| formula | space group | functional | remark | result | experimental value |
|---|---|---|---|---|---|
| NbW3Mo8 | Cmmm, #65 | PET-OMAD-S (machine-learned potential) | - | volume 15.6 Å³/atom | - |
| moganite (SiO2) | C2/c | DFT (r2SCAN) | doubtful: it includes the strain energy of another functional's geometry | energy of formation -3.05 eV/atom | SiO2 (crII): formation enthalpy = -910.7 kJ/mol (298.15 K) |